Simulation summary

K3F2Br (Immm) was studied in r2SCAN meta-GGA, where its effective mass of electrons equals 0.48 m₀.
Within rVV10, MnGe2I6 (C2/m) (remark: doubtful) is found to have an effective mass of electrons of 1.58 m₀.
AlGaSe5 (I-4) was studied in DFT-LDA, where its effective mass of electrons equals 0.20 m₀.
ordered AlSe0.5S0.5 (P2/m) was studied in DFT-LDA, where its effective mass of electrons equals 0.88 m₀.
Within N12, ordered CsMg0.5Zn0.5AgSe2 (C222) is found to have an effective mass of electrons of 0.27 m₀.
Ag4NaBr5 (I4/mmm) was studied in r2SCAN meta-GGA, where its effective mass of electrons equals 0.24 m₀.
Within r2SCAN meta-GGA, AlAuHf (F-43m) is found to have an effective mass of electrons of 0.38 m₀.
Within HSE06 hybrid DFT, BiLi2K (R-3m) is found to have an effective mass of electrons of 0.13 m₀.